Computed values

optB88-vdW gives MgGaSnN₃ [Cc] a calculated widest gap in the density of states around E_F of 1.442 eV and a calculated gap between the highest occupied and lowest unoccupied levels of 1.442 eV. PBEsol predicts that the (010) surface of MnNi3Ga [C2/c] (12.9 Å film) has a mean nearest-neighbour (NN) spacing of 2.446 Å, a slab thickness between the outermost nuclei of 11.45 Å and a shortest interatomic distance of 2.404 Å. r²SCAN predicts that Zr₈Al₃In [Imm2] has an average DOS within approximately ±0.4 eV of the Fermi level of 0.873 states/eV per atom, a Hill shear modulus of 55.16 GPa, a Hill-averaged Young's modulus of 141.1 GPa, a ΔH_mix relative to Zr₂In (P63/mmc) and Zr₂Al (P63/mmc) of 3.413 meV/atom, a ν_VRH of 0.279 and a speed of sound (longitudinal, polycrystalline) of 5.437 km/s. SevenNet-l3i5 (machine-learned potential) gives a Hf dopant on a Ta site (Hf(Ta)) in TaNbMo₂ [P4/mmm] (site fraction 1/8) an energy of substitution of 0.20 eV. HSEsol predicts that a neutral S vacancy (site 2 of 4) in Sn3PtS4Se4 [P1] (24-atom cell) has a calculated widest gap in the density of states around E_F of 0.409 eV and a calculated gap between the highest occupied and lowest unoccupied levels of 0.409 eV. r²SCAN+SOC predicts that the (100) YPtAg₂ surface [I4/mmm] (film thickness 6.0 Å) has a surface energy γ of 1.52 J/m2. PBEsol predicts that Mn3Co8Si5 [Pm-3m] has a maximum local spin moment of 3.034 Bohr magnetons. r²SCAN+SOC gives an In dopant on a Sn site (In(Sn)) in CaLa₂CSn [P2/m] (site fraction 1/6) an average DOS within approximately ±0.4 eV of the Fermi level of 0.449 states/eV per atom. HSE06 gives LiNbO3-type ZnGeO₃ [R3c] a calculated widest gap in the density of states around E_F of 3.623 eV and a calculated gap between the highest occupied and lowest unoccupied levels of 3.623 eV. HSE06 predicts that the (100) BaCu₈P₄ surface [P1̄] (film thickness 5.0 Å) (remark: doubtful: it includes the strain energy of another functional's geometry) has a surface energy γ of 1.00 J/m2. rVV10 predicts that a two-dimensional structure of TlGeF₂Br [P2₁/m] (layer count 3) (remark: doubtful: the cell may not be fully relaxed) has a CBM depth below vacuum of 3.34 eV. HSE06 gives Y₂Cu₃Ga₂ [C2/m] an average DOS within approximately ±0.4 eV of the Fermi level of 0.391 states/eV per atom.